O-vacancy defect near the interface of an amorphous Al₂O₃ film on amorphous SiO₂ (6.1 Å into the amorphous SiO2 from interface 1, total charge 0, reaction: among the atoms of Si-Si + HF, a step that breaks F-H and forms Si-H and Si-F) was studied in HISS + transition-state theory with a kT/h prefactor (remark: one path at one site in one model; a more direct path may be much lower; may include a change elsewhere in the stack; not checked against measurements), where its common logarithm of the zero-point-corrected back-reaction rate in s⁻¹ at 125 °C equals -44.1 and its common logarithm of the zero-point-corrected back-reaction rate in s⁻¹ at 400 °C equals -20.6.
An Al interstitial in ordered GeSe₀.₂₅S₀.₇₅ in P1̄ (alloy with an ordered atomic arrangement) was studied in r²SCAN+rVV10 with HSE06 band edges (remark: a further charge may be stable; a lower state may be missing), where its maximum stable charge state, q_max equals 3 e and its q_min (lowest stable charge state) equals 0.00 e.